{"compound": "dissociation of BHOC(CF₃)(CHC(CF₃)(O))* into hfac* and BH* on the Ir(211) surface", "system": "hfac: hexafluoroacetylacetonate", "method": "optB88-vdW//rev-vdW-DF2", "remark": "the same calculation in rev-vdW-DF2 missed its lab check", "intrinsic activation energy of the surface step, from the adsorbed reactant [eV]": 0.98}
{"compound": "restructured, hydroxylated h-La₂O₃(0001) surface bearing OH, after uptake of 6.7 HCl molecules per nm²", "system": "removal of one surface atom as H2O(g), 1.20 nm² supercell", "method": "rev-vdW-DF2//r²SCAN+rVV10", "remark": "not checked against measurements; a rebuilt layer, which a real surface needn't reach; an upper bound", "E_removal (easiest site found, any ligands from the surface) [eV]": 0.80}
{"compound": "ZnInGaO4", "space_group": "R3m", "system": "Au on In's site, with the pure elements as reservoirs", "method": "HSE06", "remark": "not checked against measurements", "midgap formation energy [eV]": 5.37, "favoured charge state with the Fermi energy at the middle of the band gap [e]": 0.00, "defect formation energy of the +2 charge state for EF at the valence band edge [eV]": 2.61, "defect formation energy of the +1 charge state for EF at the valence band edge [eV]": 3.88, "defect formation energy of the 0 charge state for EF at the valence band edge [eV]": 5.37, "defect formation energy of the -1 charge state for EF at the valence band edge [eV]": 8.17}
{"compound": "alpha-quartz SiO₂", "space_group": "#154", "system": "H–N defect pair (Hᵢ–N_O), charge 0, C1 symmetry, local vibrational mode: the 2nd highest of 3, a bend or wag of H across its bond to N", "method": "r²SCAN", "remark": "may lie within the host's longitudinal optical band", "KE(defect H)/KE(mode)": 0.53, "KE(defect N)/KE(mode)": 0.32, "fraction of the mode's kinetic energy on a Si atom 1.70 Å from the defect's N atom": 0.02, "fraction of the mode's kinetic energy on a Si atom 1.69 Å from the defect's N atom": 0.02, "vibration angle of the defect's H atom with respect to the c-axis [deg]": 55}
{"compound": "4H-SiC", "system": "vacancy–As defect pair (V_C–As_Si), 4H phase, S = 1/2 center at the Si h site and C k site, net charge 0 e, local symmetry close to Cs", "method": "r²SCAN on HSE06 geometries", "total spin population on the As atoms [electrons]": 0.03, "total spin population on the C atoms [electrons]": 0.30, "total spin population on the Si atoms [electrons]": 0.67}
{"compound": "bare Mo(110)", "system": "ordered monolayer of the thiol C10H5F17S (R-SH → RS* + ½ H2, R = 1H,1H,2H,2H-perfluorodecyl)", "method": "rev-vdW-DF2", "remark": "not checked against measurements; a small difference, which magnifies errors", "energy change per molecule added on taking the packing density from 2.38 to 2.86 per nm² (negative if energy is released) [eV]": -3.1, "energy change per molecule added on taking the packing density from 2.86 to 3.58 per nm² (negative if energy is released) [eV]": -2.7}
{"compound": "amorphous In-Ga-Zn oxide (In:Ga:Zn = 2:3:1)", "system": "Ga atom (bonded to 5 O; 2.46 Å from the defect) at interstitial H (charge -1; as a hydroxyl; nearest metals Ga at 2.3 Å, Ga at 2.4 Å, Ga at 2.5 Å, In at 2.5 Å and In at 2.8 Å)", "method": "HSE06 on r²SCAN geometries", "remark": "such values missed their lab check; a learned potential made the glass; it may ionize in a larger cell; metals trap two of the electrons, and in HSE06 such forms are almost never as stable as charge +1", "⁷¹Ga quadrupolar coupling constant C_Q [MHz]": 18.2}
{"compound": "clean (110) facet of W", "system": "reaction MoCl5 → MoCl4* + Cl* at a full inhibitor layer of 1,3-dimethylimidazol-2-ylidene (bound by IMe → C5H7N2* + ½ H2; 3.4 per nm²), surface cell area 1.48 nm², p = 10 Pa", "method": "transition-state theory on optB88-vdW//r²SCAN+rVV10", "remark": "not checked against measurements; an unconfirmed saddle; the inhibitors move aside, over an unknown barrier; with estimated vibrations", "Arrhenius activation energy of the surface reaction starting from the adsorbed state at 400 °C [eV]": 0.14, "log10 of the first-order rate constant for reaction of the adsorbed species, in s⁻¹, at 400 °C": 12.1, "log kb (base 10, backward reaction, s⁻¹) at 400 °C": 10.0, "lg(rf / s⁻¹) per site, reverse reaction excluded, T = 400 °C": 4.1}
{"compound": "a-In–Ga–Zn–O with cation ratio In:Ga:Zn = 4:1:1", "system": "O atom (bonded to 3 In; 3.75 Å from the defect) at an O vacancy (charge +2; the missing O was bonded to 2 In and 2 Zn; nearest metals In at 2.0 Å, Zn at 2.4 Å, In at 2.7 Å, Zn at 2.8 Å and In at 3.4 Å)", "method": "HSE06 on r²SCAN geometries", "remark": "such values missed their lab check; a learned potential made the glass; includes a lasting rearrangement of the glass; the sign means little, as η is near 1", "electric quadrupole coupling constant C_Q of the O-17 nucleus [MHz]": 3.68}
{"compound": "gaseous BCl(OEt)", "system": "name: chloro(ethoxo)boron", "method": "r²SCAN-D4//ωB97X-D3(BJ)", "remark": "not checked against measurements", "VIE [eV]": 8.32, "adiabatic IP [eV]": 6.56, "electron affinity (vertical) [eV]": 0.18, "electron affinity (adiabatic, anion in loosely held pieces) [eV]": 0.79}
{"compound": "amorphous Al2O3 on amorphous InGaZn4O7", "system": "O atom (bonded to 2 Al at 1.79 to 1.89 Å and 1 Zn at 1.90 Å; 2.9 Å from the defect's centre; 0.1 Å into the amorphous InGaZn4O7 from the interface) at C on O's site with added H (charge +3; 1.8 Å into the amorphous InGaZn4O7 from the interface) in a stack", "method": "HSE06 ΔSCF", "remark": "atoms' shifts narrowly missed their lab check; one small model of the interface; includes a wider rearrangement of the stack; a lower structure may be missing", "XPS binding-energy shift of O 1s from the same atom's defect-free value [eV]": 0.22}
{"compound": "pristine (001) facet of C54-type TiSi₂", "system": "C atom (in C2H5; bonded to 2 H and C, and to Si of the surface) of reacted GaEt3 (split into C4H10Ga (on Si and Ti) and C2H5 (on Si and Ti)), adsorbed at an areal density of 0.64/nm²", "method": "RPBE ΔSCF on r²SCAN+rVV10 geometries", "remark": "its lab check passed, but had no case like this; the thin slab distorts; the surface is metastable, as it has a lower form; other products may be lower", "C 1s core-level binding energy (CLBE, Fermi-level reference, aligned to one measured peak) [eV]": 284.26}
{"compound": "an adlayer of CN on Pt(111)", "system": "1.29 nm² cell", "method": "r²SCAN+rVV10//rev-vdW-DF2", "E_f/adsorbate (mean) at 0.8 per nm², gas references CH₄, NH₃ and H₂ [eV]": 2.73, "E_f/adsorbate (mean) at 3.1 per nm², gas references CH₄, NH₃ and H₂ [eV]": 2.88, "E_f/adsorbate (mean) at 4.7 per nm², gas references CH₄, NH₃ and H₂ [eV]": 2.98, "E_f/adsorbate (mean) at 6.2 per nm², gas references CH₄, NH₃ and H₂ [eV]": 3.08, "E_f/adsorbate (mean) at 7.8 per nm², gas references CH₄, NH₃ and H₂ [eV]": 3.21, "E_f/adsorbate (mean) at 9.3 per nm², gas references CH₄, NH₃ and H₂ [eV]": 3.31}
{"compound": "gas-phase ion-pair formation e⁻ + MoCp2(NH2)2 → MoCp(NH2)2⁺ + Cp⁻ + e⁻", "method": "r²SCAN-D4//ωB97X-D3(BJ)", "remark": "not checked against measurements; a ground state's spin is unsure", "thermodynamic energy threshold E_thr at 0 K [eV]": 6.33}
{"compound": "ZrIr₃B₄", "space_group": "#176", "system": "structure optimized with r2SCAN", "method": "r²SCAN + SOC", "average carrier speed at the Fermi level [×10⁵ m/s]": 3.24}
{"compound": "hydrogenated amorphous silicon carbonitride (SiCN:H) with 39% H (modelled as Si36N22C28H54)", "system": "reaction Si-C + HCl → Si-Cl + H-C of one molecule with one Si-C bond, at one 1.92 Å bond picked for a low transition state, with the attacked Si bonded to 2 N and 2 C, and the leaving C to 1 H and 3 Si at angles of 93°, 102° and 146° to the bond", "method": "PBE0-D3(BJ) on r²SCAN+rVV10 geometries", "remark": "the glass is a bond-switching model; the highest of 2 saddles", "calculated band gap Eg at Γ for the transition structure [eV]": 4.60}
{"compound": "VO⁻ + H dissociation channel of electron attachment to an isolated V(O)H molecule", "method": "CCSD(T)//ωB97X-D3(BJ)", "remark": "not checked against measurements; some of this molecule's thresholds have a large triples correction; spin-contaminated", "thermodynamic energy threshold E_thr at 0 K [eV]": 1.31}
{"compound": "pseudomorphic Al overlayer on Ta(110)", "system": "2 ML coverage", "method": "r²SCAN+rVV10", "work function Φ [eV]": 4.44, "shortest interfacial bond length to substrate Ta [Å]": 2.78, "mean Bader charge per first-layer atom [e]": -0.05, "absolute value of the Hirshfeld-projected spin moment per atom, top layer [μ_B]": 0.00}
{"compound": "F-terminated β-Ga₂O₃(010) (11.6 F/nm²)", "system": "ligand transfer F* + AlCl(CH3)2 → Cl* + AlF(CH3)2, which hands Cl to a top Ga atom (originally bonded to 3 F and 2 O; already with 2 Cl in place of as many F), 1.37 nm² supercell", "method": "RPBE//r²SCAN+rVV10", "remark": "r2SCAN+rVV10 missed its lab check on barriers; a higher saddle may lie on the way; the surface is metastable, as it has a lower form", "intrinsic barrier from the adsorbed state [eV]": 1.08, "ΔETS (relative to the separated reactants) [eV]": 0.22}
{"compound": "product complex for the gas-phase protonolysis reaction Ni(CH₂CHCH₂)₂ + HCl → Ni(CH₂CHCH₂)Cl + CH₃CHCH₂", "system": "S = 0", "method": "r²SCAN-D4//ωB97X-D3(BJ)", "remark": "not checked against measurements", "298 K enthalpy referenced to the isolated reactants [kJ/mol]": -112.8}
{"compound": "rutile-phase TiO₂ containing 2 Al in place of Ti and 1 vacant O site per 8 formula units", "system": "lowest arrangement found, (110) film strained 50% of the way to the lattice of MoO2, space group Cm, the ideal rutile cell's axes a ≤ b, single domain at 0 K and fixed strain", "method": "r²SCAN+rVV10 with PBEsol's Born charges and ε∞", "remark": "this method missed its lab check; the cell is polar, so this may be a frozen ferroelectric's response; r2SCAN+rVV10 missed a lab check of how strain shifts anatase's soft mode; undoped rutile TiO2 comes out much too soft", "induced out-of-plane polarisation at a field of 1 MV/cm, in the softer sense [μC cm⁻²]": 4.34, "energy stored per unit volume at a through-thickness field of 1 MV/cm of the softer polarity [J/cm³]": 2.40}
{"compound": "wurtzite AlN", "space_group": "P63mc", "system": "S on N's site, in its lowest form at each charge", "method": "r²SCAN", "remark": "not checked against measurements", "minimum principal component of the elastic dipole tensor, charge state +1, Fermi level at the valence band maximum (positive for expansion) [eV]": 13.3, "P2 (principal elastic dipole components ordered P1 ≤ P2 ≤ P3, positive = expansive), q = +1, EF = E_VBM [eV]": 13.3, "P_max(q = +1, EF = E_VBM), largest eigenvalue of the elastic dipole tensor (positive = expansion) [eV]": 21.3}
{"compound": "amorphous HfO₂ with 6.7 OH/nm²", "system": "reaction O-H* + HfCp(NMe2)3 → O-Hf(C5H5)(NMe2)2* + HNMe2 (HfCp(NMe2)3 = (cyclopentadienyl)tris(dimethylamido)hafnium) at a full inhibitor layer of pivalic acid (bound by tBuCOOH + OH* → C5H9O2* + H2O; 3.3 per nm²), surface cell area 1.19 nm²", "method": "r²SCAN+rVV10", "remark": "not checked against measurements; a surface atom is drawn up, over an unknown barrier; one patch of a glass that a learned potential made", "ΔE, separated reactants → adsorbed products [eV]": 1.23, "reaction energy between isolated reactants and isolated products [eV]": 1.10}
{"compound": "gas-phase reaction HF + cyclo[OSiH2OSiH2OSiH2] → HOSiH2OSiH2OSiH2F", "system": "second reactant: a molecular model of a siloxane ring of three Si; surface modeled: silica", "method": "ωB97M-V//ωB97X-D3(BJ)", "remark": "not checked against measurements", "ΔHr(T = 298 K) [kJ/mol]": -56.9, "reaction free energy ΔG at 100 °C and 1 bar [kJ/mol]": -19.7, "reaction free energy ΔG at 200 °C and 1 bar [kJ/mol]": -9.0, "reaction free energy ΔG at 300 °C and 1 bar [kJ/mol]": 1.6, "reaction free energy ΔG at 400 °C and 1 bar [kJ/mol]": 12.2}